DFT results

- Co diffusion along the [1-100] symmetric tilt boundary with a (11-23) boundary plane in hcp Ru: GGA-PBEsol (remark: the same calculation in r2SCAN missed its lab check) migration energy of the Co–vacancy pair on Ru sites along [1-100] 1.16 eV, migration energy of the Co–vacancy pair on Ru sites along [11-2-2] 1.16 eV, Co interstitial(cy) migration barrier along [1-100] 0.65 eV